Calculated properties

tetragonal WC in P4/nmm (ε$_{biax}$ = +0.75% in the (100) plane) was studied in r²SCAN, where its lattice constant c equals 4.592 Å, its density equals 15.37 g/cm³, its mean distance to the nearest neighbour equals 2.170 Å, its shortest distance from W to its first shell of neighbours equals 2.170 Å, its longest distance from W to its first shell of neighbours equals 2.319 Å and its strain normal to the (100) plane equals -0.576 %. Measurements on unstrained WC (P-6m2) find a density of 15630 kg/m³ (298 K). rhombohedral Ga$_{2}$Al$_{2}$BP$_{5}$ in R3m (ordered R3m structure with 29% unlike-atom pairs) was studied in HSE, where its volume equals 18.6 Å³/atom.